| Crystal | Symmetry | System | Method | Result |
|---|---|---|---|---|
| alpha′-Ag3In | Pm-3m | +3.6% uniaxial strain along [111], other dimensions held | LAK | density of states within about 0.2 eV of the Fermi energy 0.292 states/eV per atom; ⟨vF⟩ 12.78 10⁵ m/s |
| CoCuInSb | P2/m | - | PBEsol | density of states within about 0.2 eV of the Fermi energy 0.521 states/eV per atom |
| TaRh₂Al | P4/mmm | -2% uniaxial deformation along [110] | LAK | density of states within about 0.2 eV of the Fermi energy 0.447 states/eV per atom; ⟨vF⟩ 6.516 10⁵ m/s |
| Sr₂RhCoSi₂ | P4̄m2 | +2.4% (001) biaxial strain | TM | density of states within about 0.2 eV of the Fermi energy 0.586 states/eV per atom |
| ZrOsCoGa | F4̄3m | - | r2SCAN | density of states within about 0.2 eV of the Fermi energy 0.206 states/eV per atom; ⟨vF⟩ 2.119 10⁵ m/s; Voigt–Reuss–Hill shear modulus 95.81 GPa; VRH Young's modulus 249.2 GPa; C11 323.0 GPa; C12 151.0 GPa |
| InAl₃N₃Sb | Cm | - | HSE06 | density of states within about 0.2 eV of the Fermi energy 0.105 states/eV per atom |
| IrAl₇ | Fm3̄m | - | PBEsol | density of states within about 0.2 eV of the Fermi energy 0.396 states/eV per atom |
| vanadium digermanide | Fddd | - | LDA | density of states within about 0.2 eV of the Fermi energy 0.745 states/eV per atom |
| RuPd₃ | Pm3̄m | - | PBEsol | density of states within about 0.2 eV of the Fermi energy 1.532 states/eV per atom; Voigt–Reuss–Hill shear modulus 99.03 GPa; VRH Young's modulus 260.9 GPa; C11 321.7 GPa; C12 195.9 GPa; C44 134.3 GPa |
| YCo₂NiGa₄ | R3̄m | - | PBEsol | density of states within about 0.2 eV of the Fermi energy 0.573 states/eV per atom; Voigt–Reuss–Hill shear modulus 54.40 GPa; VRH Young's modulus 142.3 GPa; C11 245.7 GPa; C12 101.7 GPa; C13 70.08 GPa |
| YbPt | Pm3̄m | - | r2SCAN+rVV10 | density of states within about 0.2 eV of the Fermi energy 0.210 states/eV per atom; ⟨vF⟩ 3.003 10⁵ m/s |
| TaTi₃C₂Al₂ | Pmm2 | in the unit cell of TaTi₃C₂Si₂ | PBEsol | density of states within about 0.2 eV of the Fermi energy 0.801 states/eV per atom |
| CaZnBiSb | I4/mmm | -0.5% (100) biaxial strain | PBEsol | density of states within about 0.2 eV of the Fermi energy 0.218 states/eV per atom; strain energy Es 0.182 meV per atom; half-trace of the in-plane stress tensor (compression negative) -0.209 GPa |
| Hf₂S₃Se | Fmm2 | at 12 GPa | vdW-DF3-opt2 | density of states within about 0.2 eV of the Fermi energy 0.429 states/eV per atom |
| Au₃Pd₇ | C2/m | - | mBEEF | density of states within about 0.2 eV of the Fermi energy 1.173 states/eV per atom |
| Ir3Co | I4/mmm | - | PBEsol | density of states within about 0.2 eV of the Fermi energy 1.212 states/eV per atom; ⟨vF⟩ 4.246 10⁵ m/s; electron spin polarization in an energy window around EF 2.21 %; largest atomic spin magnetic moment 0.993 μ_B; orbital moment of the most magnetic element 0.006 μ_B |